Formula  Space group  Theory  Shear modulus μ [GPa]  E [GPa]
double perovskite Sr2EuSbO6  -  r2SCAN  65  169
rhombohedral TlFe(BO3)2  R-3  r2SCAN  68  180